DFT results

Calculations on CoCu [P-3m1] with LDA yield a net magnetic moment μ of 0.75 Bohr magnetons per atom. With r²SCAN, we obtain for HfTiAu₂ [C2/m] (+2.4% strain applied along the [100] axis) a net magnetic moment μ of 0.41 Bohr magnetons per atom. Calculations on Mn₃FeHg₂Al₂ [Fmmm] with LDA (VWN) yield a net magnetic moment μ of 1.28 Bohr magnetons per atom. With HSE, we obtain for Sr₂NiPd [P6₃/mmc] a net magnetic moment μ of 0.08 Bohr magnetons per atom.